amorphous InGaZnO_x (In/Ga/Zn molar ratio 4/1/1), In atom (bonded to 6 O at 2.13 to 2.24 Å), defect-free, quenched sample 6 by r2SCAN with semicore states (remark: such values missed their lab check, which had only other elements; a learned potential made the glass) → C_Q (e²qQ/h) of ¹¹⁵In 189 MHz
amorphous ternary oxide containing indium and gallium in a mole ratio of 1 to 1, In atom (bonded to 6 O at 2.08 to 2.39 Å), defect-free, quenched sample 8 by LAK on r2SCAN geometries (remark: such values missed their lab check, which had only other elements; a learned potential made the glass) → C_Q (e²qQ/h) of ¹¹⁵In 258 MHz
amorphous ternary oxide containing indium and gallium in a mole ratio of 2 to 1, In atom (bonded to 5 O at 2.05 to 2.29 Å), defect-free, quenched sample 8 by r2SCAN with semicore states (remark: such values missed their lab check, which had only other elements; a learned potential made the glass) → C_Q (e²qQ/h) of ¹¹⁵In -264 MHz
amorphous ternary oxide containing indium and gallium in a mole ratio of 1 to 5, In atom (bonded to 5 O; 3.88 Å from the defect) at an O vacancy (charge +2; the missing O was bonded to 1 In and 2 Ga; nearest metals Ga at 1.9 Å, In at 2.2 Å, Ga at 2.3 Å, Ga at 3.2 Å and Ga at 3.3 Å) by DFT-r2SCAN (remark: such values missed their lab check, which had only other elements; a learned potential made the glass; the sign means little, as η is near 1) → C_Q (e²qQ/h) of ¹¹⁵In 199 MHz, quadrupole asymmetry parameter η 0.97
In2O3 with an amorphous structure, In atom (with a share of the trapped electrons; neighbours O at 2.12, 2.15 and 2.22 Å; nearest metal In at 2.82 Å; 1.8 Å from the defect) at an O vacancy with one H 2.6 Å away (charge -1; as H on metal; the missing O was bonded to 4 In; the metals nearest to the vacant site are In at 1.8 Å, In at 2.1 Å, In at 2.3 Å, In at 3.0 Å and In at 3.9 Å) by LAK on r2SCAN geometries (remark: such values missed their lab check, which had only other elements; a learned potential made the glass; it may ionize in a larger cell; metals trap two of the electrons, and in HSE06 such forms are almost never as stable as charge +1) → C_Q (e²qQ/h) of ¹¹⁵In -286 MHz, quadrupole asymmetry parameter η 0.26
amorphous ternary oxide containing indium and zinc in a mole ratio of 5 to 1, In atom (bonded to 5 O at 2.06 to 2.21 Å) (the higher in coupling of 2 such), defect-free, quenched sample 5 by LAK on r2SCAN geometries (remark: such values missed their lab check, which had only other elements; a learned potential made the glass) → C_Q (e²qQ/h) of ¹¹⁵In 220 MHz
amorphous InGaZnO_x (In/Ga/Zn molar ratio 3/1/1), In atom (bonded to 5 O; 3.78 Å from the defect) at interstitial H (charge +1; as a hydroxyl; nearest metals Ga at 2.4 Å, In at 2.6 Å, In at 2.7 Å, Zn at 2.8 Å and In at 3.0 Å) by LAK on r2SCAN geometries (remark: such values missed their lab check, which had only other elements; a learned potential made the glass) → C_Q (e²qQ/h) of ¹¹⁵In -318 MHz
amorphous InGaZnO_x (In/Ga/Zn molar ratio 3/2/1), In atom (neighbours O at 2.05, 2.22, 2.24, 2.38 and 2.42 Å; H at 1.80 Å; nearest metal Zn at 2.86 Å; 1.8 Å from the defect) at interstitial H (charge -1; as H on metal; nearest metals In at 1.8 Å, Ga at 2.4 Å, Ga at 2.9 Å, In at 2.9 Å and Zn at 3.0 Å) by HSE06 on r2SCAN geometries (remark: such values missed their lab check, which had only other elements; a learned potential made the glass; usually not the lowest form at this charge) → C_Q (e²qQ/h) of ¹¹⁵In -468 MHz, quadrupole asymmetry parameter η 0.42
amorphous In-Zn oxide (In:Zn = 1:2), In atom (bonded to 5 O at 2.09 to 2.19 Å), defect-free, quenched sample 4 by r2SCAN with semicore states (remark: such values missed their lab check, which had only other elements; a learned potential made the glass) → C_Q (e²qQ/h) of ¹¹⁵In 334 MHz
a-InGaZnO4 cooled at a rate of 3 × 10¹² K/s, In atom (bonded to 5 O; 3.66 Å from the defect) at an O vacancy (charge +2; the missing O was bonded to 1 Ga and 2 Zn; nearest metals Zn at 2.1 Å, Ga at 2.1 Å, Zn at 2.9 Å, In at 2.9 Å and Ga at 3.1 Å) by LAK on r2SCAN geometries (remark: such values missed their lab check, which had only other elements; a learned potential made the glass; includes a lasting rearrangement of the glass) → C_Q (e²qQ/h) of ¹¹⁵In 260 MHz
amorphous ternary oxide containing indium and gallium in a mole ratio of 3 to 1, In atom (bonded to 5 O at 2.09 to 2.17 Å), defect-free, quenched sample 7 by LAK on r2SCAN geometries (remark: such values missed their lab check, which had only other elements; a learned potential made the glass) → C_Q (e²qQ/h) of ¹¹⁵In 182 MHz
amorphous InGaZnO_x (In/Ga/Zn molar ratio 4/2/3), In atom (with a share of the trapped electrons; neighbours O at 2.15, 2.16 and 2.20 Å; nearest metal In at 2.88 Å; 2.01 Å from the defect) at an O vacancy with one H 2.8 Å away (charge -1; as H on metal; the missing O was bonded to 3 In; the metals nearest to the vacant site are In at 1.9 Å, In at 2.0 Å, In at 2.5 Å, In at 3.1 Å and In at 3.2 Å) by DFT-r2SCAN (remark: such values missed their lab check, which had only other elements; a learned potential made the glass; metals trap two of the electrons, and in HSE06 such forms are almost never as stable as charge +1; the sign means little, as η is near 1) → C_Q (e²qQ/h) of ¹¹⁵In -243 MHz, quadrupole asymmetry parameter η 0.90